Calculated properties

compound	symmetry	theory	remark	incompressibility [GPa]	experiment
Sc8Bi3SbS4	Fmm2	PET-OMAD-S (machine-learned potential)	-	73	-
MnCo2Al3	P4/mmm	r2SCAN	doubtful	125	-
RhPtNi2Ge2	P4mm	PBEsol	-	215	-
HgS	C2	PET-MAD-S 1.6+D3(BJ) (machine-learned potential)	-	28	HgS (α (cinnabar), P3121): bulk modulus = 19.4 GPa (298 K)
Rb2KCu3AsP	R3m	PET-OMAD-S (machine-learned potential)	-	23	-
Zr3VMo2Ge4	Amm2	PET-OMat-S (machine-learned potential)	-	151	-
Sc3Cu3SeS5	P31m	PBEsol	-	93	-
BaSrZrMnO6	F-43m	PBEsol	not the ground state	177	-
AlFeNi2C	P4/mmm	r2SCAN	doubtful	198	-
Zr4SnC2Sb	P-6m2	PBEsol	-	141	-
Sc4AlN3	P63/mmc	MACE-MPA-0 (machine-learned potential)	-	122	-
Cu4Pd2Co8NiPt	I4/mmm	MACE-MPA-0 (machine-learned potential)	-	173	-
SrCa3Pd4Cu2Ge6	Cm	PET-OMat-S (machine-learned potential)	-	68	-
BaGeAs2	I-42d	PBEsol	-	43	-
MgPt4Ni4	I4/mmm	EAM (force field)	-	180	-
K2RbAuBr2	Imm2	MACE-MPA-0 (machine-learned potential)	-	13	-
MgLaIrGe2	I-4m2	PBEsol	-	110	-
CsAgTeCl6	P312	SevenNet-l3i5 (machine-learned potential)	-	9	-
Co6Pd	P-3m1	EAM (force field)	-	182	-
TaNb2Ru5	Pbam	PBEsol	-	270	-
Zr4SeS3	I4mm	MACE-MPA-0 (machine-learned potential)	-	90	-
CsKAcBiTe4	P2/m	BEEF-vdW	-	23	-
AgPd3Zn2Si4	C2	PET-OMAD-S (machine-learned potential)	-	122	-
Ag2Ga2GeO6	C2/m	PBEsol	-	121	-
BaSr2Ca4	P3m1	PET-MAD-S 1.6 (machine-learned potential)	-	13	-
Ba2SrLa4O9	R3	MACE-MPA-0 (machine-learned potential)	-	86	-
HgZnSeTe	Pmn21	PBEsol	-	50	-
Cs2PtCl2Br2	Pmm2	PBEsol	-	10	-
BaSrZr2As4O16	C2/m	MACE-MPA-0 (machine-learned potential)	-	49	-
Rb2AuBr4	P4/mmm	PBEsol	-	11	-
Cu2SiTe3	Fdd2	PBEsol	-	60	-
NaScBi2O6	R3	PBEsol	-	103	-